| Crystal | Symmetry | Theory | ΔE_mix vs. R-3m ScCuO2 and R-3m GaCuO2 [meV/atom] |
|---|---|---|---|
| Sc2GaCu3O6 | C2/m | vdW-DF-C09 | 29.87 |